{"compound": "underdense amorphous InGaZnO4 of density 5.53 g/cm³", "system": "In atom (bonded to 5 O; 2.70 Å from the defect) at an O vacancy (charge 0; the missing O was bonded to 3 In and 1 Ga; nearest metals In at 1.5 Å, Ga at 1.8 Å, In at 2.6 Å, In at 2.7 Å and Ga at 3.2 Å)", "method": "r2SCAN meta-GGA", "remark": "not checked against measurements; a learned potential made the glass; includes a lasting rearrangement of the glass; with the core hole its sign may differ", "initial-state In 1s binding-energy shift (relative to its element's mean in the defect-free film) [eV]": 0.08, "initial-state In 1s binding-energy shift (relative to the same atom without the defect) [eV]": 0.23}